Sc5ZrN6(010) in C2/m, thickness t = 14.3 Å
functional: PBEsol
E_surf: 2.9 J m-2

high-pressure uranium trioxide(100), thickness t = 10.4 Å
functional: r2SCAN
electron affinity: 5.3 eV

LaZn4 in Cmcm
functional: BEEF-vdW
density of states within about 0.4 eV of the Fermi energy: 0.645 states/eV per atom

In2GaAl4P7 in Imm2, Pb substituting for In, 1 in 4
functional: r2SCAN
substitutional energy: 1.9 eV

RuIr3 in C2/m, neutral Ru antisite on the Ir site (site 3 of 3), 32-atom host supercell
functional: PBEsol
density of states within about 0.4 eV of the Fermi energy: 0.902 states/eV per atom

Y3Co2 in P-3m1
functional: MS-B86bl
remark: doubtful: it includes the strain energy of another functional's geometry
ΔEf: 0.0 eV atom⁻¹

MnRh3Ga2(11-20) in P-3m1, thickness t = 4.2 Å
functional: PBEsol
magnetic moment per atom: 0.7 μB/atom

TaW2SnS8, Se replacing S (next to 3 W) in a sheet, 1 in every 32 substituted
functional: WC
density of states within about 0.4 eV of the Fermi energy: 0.314 states/eV per atom